Calculated properties

Au$_2$AgZn (P4/mmm, tetragonal); DFT-r2SCAN (remark: without LO-TO splitting); top zone-centre optical mode: 169 1/cm
NiAl$_7$ (C2/m, monoclinic); EAM (force field); lowest q = 0 optical phonon frequency ν$_{opt}$ (minus sign if imaginary): 116.9 1/cm
VPd$_2$Zn (Fmmm, orthorhombic); MACE-MPA-0 (machine-learned potential); formation energy from the elements: -0.32 eV/atom
RuTeSe (Pmn2$_1$, orthorhombic); DFT-PBEsol (remark: doubtful); CBM effective mass: 0.74 m₀
Ga$_5$Al$_3$TeSe$_7$ (P3m1, trigonal); HSE06+D3(BJ); lowest q = 0 optical phonon frequency ν$_{opt}$ (minus sign if imaginary): 15.16 1/cm
Li$_2$SnGeSe$_2$S$_2$ (Cm, monoclinic); SevenNet-l3i5 (machine-learned potential); shear modulus (VRH average): 11.01 GPa; isotropic Young's modulus in the Voigt–Reuss–Hill (VRH) scheme: 28.00 GPa; frequency of the highest optical mode at Γ in the computed cell: 336.9 1/cm; ν$_H$: 0.271; polycrystalline longitudinal elastic wave velocity v$_l$: 3.082 km s⁻¹; v$_t$ (polycrystal): 1.726 km s⁻¹
V9Ti2Re (Cmmm); HSE03; average volume per atom: 13.8 Å^3/atom
B2 NiMn (Pm-3m); r2SCAN+SOC; net magnetization: 2.41 μB/atom